Simulation summary

Q: What does r2SCAN give for an O vacancy near the interface of amorphous HfO2 on amorphous SiO2 (0.8 Å into the amorphous SiO2 from interface 1, total charge +2, reaction: H in the O vacancy + H on a nearby anion → the vacancy + H2) (remark: one path at one site in one model; an end point may not be fully relaxed; may include a change elsewhere in the stack; the path dips below its start; the reactants have a lower arrangement; the products have a lower arrangement; not checked against measurements)?
A: The reaction energy (final less initial state) is -0.81 eV.